Computed values

When Ce2CmN3 [No. 71] is calculated with DFT-r2SCAN, the formation energy with spin-orbit coupling is -1.657 eV/atom and the states at Fermi level with spin-orbit coupling is 0.62 per eV per atom. When AcCm3N4 [No. 38] is calculated with DFT-r2SCAN, the formation energy with spin-orbit coupling is -1.452 eV/atom and the states at Fermi level with spin-orbit coupling is 0.018 per eV per atom. When CmSiO4 [No. 141] is calculated with DFT-r2SCAN, the formation energy with spin-orbit coupling is -2.997 eV/atom and the states at Fermi level with spin-orbit coupling is 0.61 per eV per atom. We ran DFT-r2SCAN on CmCr2B6 [Immm] and found that its formation energy with spin-orbit coupling is -0.524 eV/atom and its states at Fermi level with spin-orbit coupling is 0.34 per eV per atom. When CmNi2Pt3 [No. 191] is calculated with DFT-r2SCAN, the formation energy with spin-orbit coupling is -0.614 eV/atom and the states at Fermi level with spin-orbit coupling is 0.82 per eV per atom. We ran DFT-r2SCAN on CmCH [No. 12] and found that its formation energy with spin-orbit coupling is -0.463 eV/atom and its states at Fermi level with spin-orbit coupling is 0.24 per eV per atom. When CmIr2P2 [No. 129] is calculated with DFT-r2SCAN, the formation energy with spin-orbit coupling is -1.014 eV/atom and the states at Fermi level with spin-orbit coupling is 0.37 per eV per atom. We ran DFT-r2SCAN on Cm3P2S [No. 71] and found that its formation energy with spin-orbit coupling is -1.873 eV/atom and its states at Fermi level with spin-orbit coupling is 0.27 per eV per atom. We ran DFT-r2SCAN on CmTiO4 [P2/c] and found that its formation energy with spin-orbit coupling is -3.145 eV/atom and its states at Fermi level with spin-orbit coupling is 0.38 per eV per atom. When Cm6OsO12 [No. 148] is calculated with DFT-r2SCAN, the formation energy with spin-orbit coupling is -3.058 eV/atom and the states at Fermi level with spin-orbit coupling is 0.51 per eV per atom. We ran r2SCAN+rVV10 on CsAgCmSe3 [No. 63] and found that its formation energy with spin-orbit coupling is -1.289 eV/atom and its states at Fermi level with spin-orbit coupling is 0.55 per eV per atom. When KCm2F8 [No. 12] is calculated with DFT-r2SCAN, the formation energy with spin-orbit coupling is -3.768 eV/atom and the states at Fermi level with spin-orbit coupling is 0.75 per eV per atom. We ran r2SCAN+rVV10 on Cm2CBr2 [No. 164] and found that its formation energy with spin-orbit coupling is -1.314 eV/atom and its states at Fermi level with spin-orbit coupling is 0.07 per eV per atom. When Cm2Ni2Cu [No. 71] is calculated with DFT-r2SCAN, the formation energy with spin-orbit coupling is -0.312 eV/atom and the states at Fermi level with spin-orbit coupling is 0.50 per eV per atom. When Ce5Cm3N8 [No. 166] is calculated with DFT-r2SCAN, the formation energy with spin-orbit coupling is -1.651 eV/atom and the states at Fermi level with spin-orbit coupling is 0.75 per eV per atom. We ran r2SCAN+rVV10 on CmAs [No. 225] and found that its formation energy with spin-orbit coupling is -1.609 eV/atom and its states at Fermi level with spin-orbit coupling is 0.10 per eV per atom.